formula  symmetry  system  theory  result
AgGaSiSe4  No. 82  -  DFT (PBEsol)  lowest optical phonon at the zone centre (negative if imaginary) 51.08 cm⁻¹; mean electronic relative permittivity 8.395; long-wavelength refractive index (mean over directions) 2.897; birefringence (extraordinary less ordinary index) 0.009
Zr2GaC  P63/mmc  -  PET-OMat-S (machine-learned potential)  lowest optical phonon at the zone centre (negative if imaginary) 60.88 cm⁻¹
SnGe3Si8  No. 156  -  DFT (r2SCAN)  lowest optical phonon at the zone centre (negative if imaginary) 50.78 cm⁻¹
NiRhF6  No. 148  -2.4% biaxial strain parallel to (0001)  DFT (PBEsol)  lowest optical phonon at the zone centre (negative if imaginary) 147.4 cm⁻¹
Li2InGaS4  No. 82  at 8 GPa  DFT (PBEsol)  lowest optical phonon at the zone centre (negative if imaginary) 73.27 cm⁻¹; mean electronic relative permittivity 5.365; long-wavelength refractive index (mean over directions) 2.316; birefringence (extraordinary less ordinary index) 0.042
InAl3Sb2As2  No. 8  +1.6% biaxial strain parallel to (010)  DFT (PBEsol)  lowest optical phonon at the zone centre (negative if imaginary) 37.76 cm⁻¹
ZnInSn  No. 129  -  DFT (r2SCAN)  lowest optical phonon at the zone centre (negative if imaginary) 14.18 cm⁻¹
Cd2I3Cl3  No. 5  +3% biaxial strain parallel to (001)  DFT (PBEsol)  lowest optical phonon at the zone centre (negative if imaginary) 20.66 cm⁻¹; mean electronic relative permittivity 3.212; long-wavelength refractive index (mean over directions) 1.792
Ru  -  ε = +3% along [0001], all other strain components zero  MACE-MPA-0 (machine-learned potential)  lowest optical phonon at the zone centre (negative if imaginary) 143.6 cm⁻¹
A15 Mo3Sn  Pm-3n  -1% biaxial strain in the (001) plane  DFT (PBEsol)  lowest optical phonon at the zone centre (negative if imaginary) 105.2 cm⁻¹
Sr2Sc3InO8  No. 8  +0.75% biaxial strain parallel to (100)  hybrid DFT (HSE06)  lowest optical phonon at the zone centre (negative if imaginary) 80.38 cm⁻¹
In2Al4P3As3  No. 156  with the lattice vectors of Ga2Al4P3As3  DFT (PBEsol)  lowest optical phonon at the zone centre (negative if imaginary) 32.77 cm⁻¹; mean electronic relative permittivity 9.411; long-wavelength refractive index (mean over directions) 3.068; birefringence (extraordinary less ordinary index) 0.113